| Formula | Symmetry | Case | Functional | Remark | Result |
|---|---|---|---|---|---|
| Co5CrAs | #123 | - | MS0 | doubtful | density of states within about 0.4 eV of the Fermi level 0.637 states/eV per atom; spin polarisation near the Fermi level -10.31 %; largest spin moment on one atom 2.426 μB |
| In3Pd4Mg2 | #164 | - | r2SCAN-L | - | density of states within about 0.4 eV of the Fermi level 0.371 states/eV per atom |
| Rh2Ni3 | - | (001) film, about 13 Å thick ({110} on the underlying cubic axes) | vdW-DF-cx | - | magnetic moment 0.5 μB per atom |
| SrLa5Ag6 | Cmmm | (100) surface, 8.0 Å film | WC | - | work function 2.3 eV |
| SrAg2GaS4 | - | (100) film, about 10 Å thick (on the ordered crystal's own axes), with O for the outermost S | HSE06 hybrid DFT | - | density of states within about 0.2 eV of the Fermi level 0.284 states/eV per atom |
| Zr2AgS4 | Fd-3m | Cl substituting for S, 1 in 32 | r2SCAN meta-GGA | - | substitution energy 0.2 eV |
| AgCuF6 | R-3 | (11-20) surface, 7.9 Å film | PBEsol+U | doubtful: it includes the strain energy of another functional's geometry | surface energy 0.4 J/m² |
| Sn2Ge3SeTe4 | #44 | - | HSE06 hybrid DFT | - | computed band gap 0.3 eV |
| Sn2Ge8Se5STe4 | Amm2 | - | HSE06 hybrid DFT | - | computed band gap 0.6 eV |
| FeInF3 | #221 | lead incorporated on the indium sublattice, substitution level 1/8 | r2SCAN-L | - | spin polarisation near the Fermi level -99.79 %; net spin moment of the cell 31 μB; largest spin moment on one atom 3.588 μB |
| Hf5S6Se2Te2 | #8 | neutral native hafnium interstitial, relative to the pure elements, supercell of 30 atoms | vdW-DF2 | doubtful: it includes the strain energy of another functional's geometry | formation energy 0.1 eV |
| Zn4S2SeTe | Pmm2 | neutral S-on-Te antisite, 32-atom cell, from the pure elements | r2SCAN meta-GGA | - | formation energy -1.0 eV |
| Mo4TaCN4 | #156 | phosphorus incorporated on the carbon sublattice, substitution level 1/4 | r2SCAN+rVV10 | - | substitution energy 1.1 eV |
| Fe2LaBa3O9 | #164 | neutral barium vacancy (9-fold site), 30-atom simulation cell | PBEsol+DMFT | - | largest lasting moment of a d shell in the paramagnet 2.994 μB; largest instantaneous moment of a d shell 3.244 μB |
| NiPd2Ge4 | #166 | - | r2SCAN meta-GGA | - | volume 16 Å³ per atom |
| CrMoTa4 | #123 | - | HSE06 hybrid DFT | - | density of states within about 0.4 eV of the Fermi level 0.847 states/eV per atom |